{"compound": "B1 strontium monosulfide", "system": "at 1.5 GPa", "method": "r2SCAN", "lattice parameter a [angstrom]": 5.992, "density ρ [g cm⁻³]": 3.694, "avg. NN distance rNN [angstrom]": 2.996, "minimum first-shell coordination distance d_min of Sr [angstrom]": 2.996, "longest Sr–neighbour distance in the first coordination sphere [angstrom]": 2.996, "volume change [%]": -2.662, "measured": "SrS (Fm-3m) at ambient pressure: a = 6.02 Å (298 K); SrS (cubic, Fm-3m) at ambient pressure: density = 3.7 g/cm³ (288 K)"}
{"compound": "ordered Sn₀.₅Si₀.₅O₂", "space_group": "P2₁", "method": "PBE", "effective mass of electrons [m0]": 0.59}
{"compound": "Hf4ZrW3C8", "space_group": "Cm", "system": "-1.2% biaxial strain in the (001) plane", "method": "PBEsol", "near-Fermi-level density of states (DOS, window half-width ≈ 0.4 eV) [states/eV per atom]": 0.259, "E(ε) − E(0) [meV/atom]": 6.536, "average in-plane normal stress (+ tensile, − compressive) [GPa]": -7.623}
{"compound": "cesium palladium silver fluoride (Cs₂PdAgF₆)", "space_group": "Fm3̄m", "method": "vdW-DF-cx", "formation energy per atom [eV atom⁻¹]": -2.20}
{"compound": "lithium tantalum oxide (Li₇TaO₆)", "space_group": "R3", "system": "+1% (0001) biaxial strain", "method": "PBEsol", "remark": "doubtful: the differences between the cells may be largely numerical noise or rounding", "effective mass of electrons [m0]": 2.40}
{"compound": "B20 manganese silicide", "method": "LDA", "magnetic moment [μB/atom]": 0.30, "measured": "saturation moment per atom = 0.2 μB (B20, spontaneous moment per Mn; helimagnetic in zero field)"}
{"compound": "sodium thallium oxide (NaTlO)", "space_group": "P6₃mc", "system": "+1% (0001) biaxial strain", "method": "PET-OMat-S (machine-learned potential)", "atomic volume [Å³/atom]": 21.6}
{"compound": "zinc-blende ZnSe", "space_group": "F4̄3m", "system": "+2% equibiaxial strain in (001), other strain components zero", "method": "PBEsol", "remark": "doubtful", "static dielectric constant": 11.0, "measured": "unstrained ZnSe (zincblende, F-43m): static permittivity = 9.2"}
{"compound": "tantalum chromium nitride (TaCrN₂)", "space_group": "Imm2", "method": "PBEsol", "formation energy per atom [eV atom⁻¹]": -1.00}
{"compound": "Li3CaMnN3", "space_group": "R-3", "method": "r2SCAN", "magnetic moment [μB/atom]": 0.00}
{"compound": "hafnium tantalum niobium carbide (HfTa₂Nb₂C₅)", "space_group": "P1̄", "system": "ordered, space group C2/m", "method": "r2SCAN+SOC", "remark": "doubtful: it includes the strain energy of another functional's geometry", "configurational energy (Cm ordering taken as zero) [meV/atom]": 0.132}
{"compound": "zirconium tungsten sulfide (ZrWS₄)", "space_group": "Pc", "system": "lattice parameters set to ZrWSe₄ values", "method": "r2SCAN", "near-Fermi-level density of states (DOS, window half-width ≈ 0.4 eV) [states/eV per atom]": 0.499}